First-principles data

With LDA, we obtain for Cu2RhTi (space group No. 123) a density of states within about 0.2 eV of the Fermi level of 1.021 states/eV per atom and a mean Fermi velocity of 2.197 10⁵ m/s. Calculations on OsSc2Mg3 (space group No. 123) with r2SCAN-L yield a density of states within about 0.2 eV of the Fermi level of 0.404 states/eV per atom. Calculations on AuPtBa2 (space group No. 38) (at 6 gigapascals) with PBEsol yield a density of states within about 0.2 eV of the Fermi level of 0.535 states/eV per atom and a mean Fermi velocity of 5.475 10⁵ m/s. Calculations on Sc2TiSiC (space group P4/mmm) with HSE06 yield a density of states within about 0.2 eV of the Fermi level of 0.515 states/eV per atom, a shear modulus (Hill average) of 98.98 GPa, a Young's modulus (Hill average) of 238.0 GPa, an elastic constant C11 of 289.9 GPa, an elastic constant C12 of 28.83 GPa and an elastic constant C13 of 59.74 GPa. Calculations on La2AuCuGe2 (space group P3m1) with r2SCAN yield a density of states within about 0.2 eV of the Fermi level of 0.355 states/eV per atom, a Drude plasma energy (mean over directions) of 1.522 eV, a Drude plasma energy (in the basal plane) of 1.786 eV, a resistivity times mean free path, ρλ (mean over directions) of 78.91 10⁻¹⁶ Ω m² and a resistivity times mean free path, ρλ (in the basal plane) of 59.19 10⁻¹⁶ Ω m². Calculations on AgYSn2 (space group P4/mmm) with r2SCAN-L yield a density of states within about 0.2 eV of the Fermi level of 0.440 states/eV per atom. With TASK, we obtain for CuTiZr2 (space group No. 123) (+1% isotropic strain within the (100) plane) a density of states within about 0.2 eV of the Fermi level of 0.672 states/eV per atom and a mean Fermi velocity of 3.047 10⁵ m/s. Calculations on B3GaAlSb5 (space group R3m) with PBEsol yield a density of states within about 0.2 eV of the Fermi level of 0.116 states/eV per atom. Calculations on InScGd2O (space group No. 123) with PBEsol+SOC (remark: not the ground state) yield a density of states within about 0.2 eV of the Fermi level of 0.952 states/eV per atom, a largest spin moment on one atom of 6.772 μB and a largest orbital moment on one atom, in size of 0.074 μB. Calculations on Al2TaW (space group No. 65) (with the lattice vectors of TiTaAl2) with r2SCAN yield a density of states within about 0.2 eV of the Fermi level of 0.567 states/eV per atom and a mean Fermi velocity of 5.849 10⁵ m/s. With r2SCAN, we obtain for CaZnGe (space group P4/nmm) (on the lattice of CaZnSn) a density of states within about 0.2 eV of the Fermi level of 0.143 states/eV per atom, a resistivity times mean free path, ρλ (mean over directions) of 73.24 10⁻¹⁶ Ω m² and a resistivity times mean free path, ρλ (in the basal plane) of 51.44 10⁻¹⁶ Ω m². Calculations on VW4C5 (space group No. 187) with r2SCAN+SOC yield a density of states within about 0.2 eV of the Fermi level of 0.296 states/eV per atom.